r2SCAN meta-GGA run on In2PAs (001) (space group P213), d_slab = 11.1 Å finished: electron affinity = 4.35 eV
DFT (PBEsol) run on PbBi2TiO6 (space group R3) finished: a-axis length = 5.876 Å, c-axis lattice parameter = 14.94 Å
DFT (PBE) run on Li2Co3NbO8 (space group R-3m), substitutional Cd on the Co site, 1 in every 6 substituted finished: substitution energy E_sub = 1.36 eV
DFT (PBEsol) run on Pt2GeSi (010) (space group Pmc21), d_slab = 6.0 Å finished: DOS within ~0.2 eV of E_F = 0.573 states/eV per atom
r2SCAN meta-GGA run on RuCuAl2 (110) (space group P4/mmm), d_slab = 6.4 Å finished: E_vac − E_F = 4.78 eV
DFT (PBE) run on Zr2CN (space group R-3m) finished: DOS within ~0.4 eV of E_F = 0.248 states/eV per atom
DFT (PBEsol) run on Sc3Al2N5 (110) (space group I4/mmm), d_slab = 4.3 Å finished: calculated minimum vertical band gap = 1.171 eV
revPBE+D3(BJ) run on 2H-tin(IV) sulfide, 2D sheet, 5-layer finished: ionization potential = 6.52 eV; vs experiment: SnS2 (P-3m1): ionisation energy 6.44 eV (single crystal, 300 K, slight surface contamination, possible band bending, XPS)
r2SCAN+D4 run on GaAlNAs (space group Pmm2), substitutional C on the N site, doped with 12.5% carbon finished: DOS within ~0.4 eV of E_F = 0.142 states/eV per atom
DFT (PBE) run on Ba2TiNbO6 (space group P4/mmm), neutral Ti self-interstitial, pure-element reservoirs, 30-atom supercell (remark: doubtful) finished: E_f = 4.87 eV
PET-OMAD-S+D3(BJ) (machine-learned potential) run on TiO2 (space group P3221), (10-11) surface, 7.8 Å film finished: surface energy σ = 0.37 J/m^2; vs experiment: TiO2 (rutile, P42/mnm): mean surface energy 2.2 J/m² (surface enthalpy)
DFT (PBEsol) run on SnSi2Ge3 (space group I-4m2) finished: cell volume per atom = 23.6 Å^3/atom